DFT results

r2SCAN+rVV10 gives a vacuum-separated Hf0.5Zr0.5O2 (110) slab containing 8 cation layers and constructed from the monoclinic structure (space group P21/c) (ordered in alternate Hf and Zr planes, both in-plane lattice constants strained by +3%, zero adsorbate coverage) (remark: not checked against measurements) an average metal–oxygen bond distance for surface O bonded to 2 cations of 1.99 Å, a mean net Bader charge of surface O coordinated to 2 metal atoms of -1.25 e, an average metal–oxygen bond distance for surface O bonded to 3 cations of 2.13 Å and a mean net Bader charge of surface O coordinated to 3 metal atoms of -1.32 e. r2SCAN+rVV10 predicts that one Sr atom on defect-free freestanding single-layer 1H-MoS2 (at the saddle point for penetration through the sheet) has a ΔE_def(sheet) of 11.12 eV. r2SCAN+SOC predicts that Ag2Y [I4/mmm, tetragonal] (r2SCAN-relaxed structure) has a resistivity–mean free path product for transport along a, constant-λ approximation of 16.1 ×10⁻¹⁶ Ω m², a (ρ₀λ)_c, constant mean free path of 17.7 ×10⁻¹⁶ Ω m² and a resistivity × mean free path (constant MFP, based on direction-averaged conductivity) of 16.6 ×10⁻¹⁶ Ω m². HSE predicts that Li_Si in beta-trisilicon tetranitride [P63/m, hexagonal] (μi = μi(pure element) for every species) (remark: not checked against measurements) has a defect formation energy with EF halfway between the VBM and CBM of 3.85 eV, a stable charge state q at midgap EF of -3 e, a defect formation energy ΔHD,q (q = +3, EF = EV) of 6.75 eV, a defect formation energy ΔHD,q (q = 0, EF = EV) of 7.96 eV, a defect formation energy ΔHD,q (q = -1, EF = EV) of 8.79 eV and a defect formation energy ΔHD,q (q = -2, EF = EV) of 10.26 eV. rev-vdW-DF2//r2SCAN+rVV10 predicts that the reaction O-H* + Ru(EtCp)2 → O-Ru(EtCp)* + EtCpH (Ru(EtCp)2 = bis(ethylcyclopentadienyl)ruthenium) at a full inhibitor layer of 3-hexyne (bound by hexyne + H* → C6H11*; 2.7 per nm²), less one molecule per cell, on amorphous TiO2 with 4.1 OH per nm² (1.46 nm² cell) (remark: not checked against measurements; one patch of a glass that a learned potential made) has a reaction energy before product desorption, relative to the separated reactants of 0.08 eV. r2SCAN+rVV10 predicts that the reaction Si-O + NH3 → Si-NH2 + H-O of one molecule with one Si-O bond in amorphous SiO2 of ordinary density, built by bond switching (at one 1.63 Å bond picked for a low transition state, with the attacked Si bonded to 4 O, and the leaving O to 2 Si at an angle of 133° to the bond, in the product) (remark: the glass is a bond-switching model) has a Si···O separation of the attacked centre and the leaving atom of 3.40 Å, a distance of the molecule's nitrogen atom from the attacked silicon atom of 1.68 Å, a distance between the N of the molecule and the transferred H of 2.51 Å and a distance d(O–H) between the leaving and transferred atoms of 0.97 Å. r2SCAN+rVV10 gives SiH(NMe2)3 adsorbed on hydroxylated monoclinic HfO2(-111), with 2.3 terminal OH, 2.3 bridging OH and 2.3 H2O per nm² (coverage 0.76 per nm², intact) a total Bader charge summed over the adsorbate atoms, net of nuclear charge of 0.08 e and an adsorbate-induced shift of the vacuum level of -0.56 eV. r²SCAN gives Co_Mg in magnesium monoxide (MgO) (most favourable atomic arrangement for each defect charge) (remark: a doubtful electronic state; not checked against measurements) a (0/−) level relative to the valence band maximum of 4.08 eV, a pressure coefficient of ε(0/-1) − EV of 17 meV/GPa and a linear pressure coefficient of E_CBM − ε(0/-1) of 45 meV/GPa. harmonic transition-state theory on r2SCAN+rVV10//rev-vdW-DF2 gives the reaction RuH* + H* → Ru* + H2* on Ru/Si-terminated CsCl-type RuSi(110) (remark: the same calculation in rev-vdW-DF2 missed its lab check on barriers; a lower path, on which other bonds change too, may exist) a log10(kf/s⁻¹) at 200 °C, per site at unit coverages of -0.8, a log10(kf/s⁻¹) at 300 °C, per site at unit coverages of 1.5, a log10(kf/s⁻¹) at 400 °C, per site at unit coverages of 3.1 and a base-10 logarithm of the per-site reverse rate constant in s⁻¹ at 300 °C and unit coverages of 3.1. scalar-relativistic r2SCAN gives an isolated Co⁰–Rb⁰ atom pair (putative electronic ground state) an excitation energy from the lowest to the next electron configuration found at 0.3 Å of 0.91 eV, an excitation energy from the lowest to the next electron configuration found at 0.4 Å of 0.55 eV, an excitation energy from the lowest to the next electron configuration found at 0.45 Å of 0.93 eV, an excitation energy from the lowest to the next electron configuration found at 0.5 Å of 0.48 eV, an excitation energy from the lowest to the next electron configuration found at 0.6 Å of 0.49 eV and an excitation energy from the lowest to the next electron configuration found at 1.5 Å of 0.62 eV. ωB97M-V/SMD//B3LYP-D4 predicts that the intermediate in the aqueous cleavage of the Si-C bond of Si(OH)2F-CH3 (a cluster model of a low-k organosilicate) by acid hydrolysis with H3O⁺ (3 further explicit waters, etchant at 1 mol/L, associative path; at this point: adduct) has a Si-C Wiberg bond order (bond to the leaving group) of 0.80, a q_IAO(central Si) of 1.85 e and an IAO partial charge of the leaving carbon atom of -0.93 e. rev-vdW-DF2//r2SCAN+rVV10 predicts that the removal of one surface atom as Al(g) on initially bare Al(110), after adsorbing 2.2 S per nm² (0.90 nm² cell) (remark: not checked against measurements; an upper bound) has a minimum removal energy over the sites sampled, any ligands coming from the surface of 3.32 eV.